ωB97X-D3(BJ) predicts that gaseous SeH(NiPr2) (name: (diisopropylamido)hydridoselenium) has a centre-to-ligand Se–H distance of 1.482 angstrom, a Se–N distance of 1.820 angstrom and a bond angle ∠(H–Se–N) of 101 degrees.